{"compound": "(10-10)-oriented cinnabar-type mercury selenide surface", "space_group": "P3_121", "system": "6.2 Å film", "method": "MACE-MPA-0 (machine-learned potential)", "γ_surf [J/m²]": 0.2}
{"compound": "PdZnAl4", "space_group": "I422", "system": "(100) surface, 6.2 Å film", "method": "GGA-PBE", "γ_surf [J/m²]": 1.0}
{"compound": "RuNiSi2", "space_group": "P21", "system": "(100) surface, 4.6 Å film", "method": "MACE-MPA-0 (machine-learned potential)", "γ_surf [J/m²]": 2.1}
{"compound": "(1 1 0)-oriented cubic boron arsenide surface", "system": "20.4 Å film", "method": "SevenNet-l3i5 (machine-learned potential)", "γ_surf [J/m²]": 1.0}
{"compound": "Pd", "space_group": "Fm-3m", "system": "(111) surface, 17.9 Å film", "method": "EAM (force field)", "γ_surf [J/m²]": 1.5, "experiment": "Pd (fcc, Fm-3m): mean surface energy 2.1 J/m²"}
{"compound": "(11-20)-oriented trigonal PtSeTe surface", "space_group": "P3m1", "system": "9.8 Å film", "method": "GGA-PBE", "remark": "doubtful: it includes the strain energy of another functional's geometry", "γ_surf [J/m²]": 0.8}
{"compound": "(1 1 0)-oriented cubic vanadium cobalt silicide VCoSi surface", "space_group": "F-43m", "system": "11.4 Å film", "method": "DFT-LDA", "remark": "doubtful: it includes the strain energy of another functional's geometry", "γ_surf [J/m²]": 3.1}
{"compound": "Ba2CuO3", "space_group": "Immm", "system": "(001) surface, 6.5 Å film", "method": "GGA-PBEsol", "γ_surf [J/m²]": 0.5}